{"formula": "F-terminated Si(100)-(2×1) (one F per dimer atom)", "case": "Al atom (bonded to 2 C and Cl, and to F of the surface) of intact adsorbed AlMe2Cl, surface coverage 0.85 nm⁻²", "xc": "HSE06 ΔSCF on r2SCAN+rVV10 geometries", "remark": "not checked against measurements; at best metastable, as a reacted form is lower", "Al 2p3/2 XPS chemical shift vs. gas-phase Al(CH3)2Cl (its Al bonded to 2 C and Cl) [eV]": -0.92}
{"formula": "chlorinated α-Al2O3(0001), with 5.1 terminal Cl and 5.1 bridging OH per nm²", "case": "surface Al atom (bonded to 3 O and Cl, and to N of the adsorbate; 1.9 Å below the adsorbate-free surface's top heavy atom) beside the adsorbed product of the step O-H* + SiH2(NEt2)2 → O-SiH2(NEt2)* + HNEt2, coverage 0.73 per nm²", "xc": "r2SCAN ΔSCF on r2SCAN+rVV10 geometries", "remark": "its lab check passed, but had no case like this; the product may have lower forms", "Al 2p3/2 CLS relative to the substrate component [eV]": -0.31, "initial-state contribution to the Al 2p3/2 core-level shift relative to the substrate peak [eV]": -0.28, "ΔBE_final(Al 2p3/2) vs. substrate peak [eV]": -0.03}
{"formula": "α-cristobalite SiO₂(101) slab carrying 4.9 NH₂ per nm² of surface", "case": "Al atom (in AlCl2; bonded to 2 Cl, and to 2 N of the surface) of the adsorbed product of the step N-H* + AlCl3 → N-AlCl2* + HCl, surface coverage 0.61 nm⁻²", "xc": "HSE06 ΔSCF on r2SCAN+rVV10 geometries", "remark": "not checked against measurements; one of several forms of this termination; the surface is metastable, as it has a lower form; the product may have lower forms", "Al 2p3/2 XPS peak shift in binding energy, referenced to Al with 3 bonded Cl neighbours in AlCl₃ vapour [eV]": -3.71}
{"formula": "AlN(0001) with 0.75 F per top-layer Al atom", "case": "surface Al atom (bonded to F and 3 N; 1.7 Å below the adsorbate-free surface's top heavy atom) beside intact adsorbed SiH4, surface coverage 1.00 nm⁻²", "xc": "PBEsol ΔSCF on r2SCAN+rVV10 geometries", "remark": "its lab check passed, but had no case like this; the slab has an unscreened polarization field; the slab's own field lowers the top's lines by roughly 0.55 eV against the substrate's; a bond of the surface opens", "Al 2p3/2 CLS relative to the substrate component [eV]": -0.32}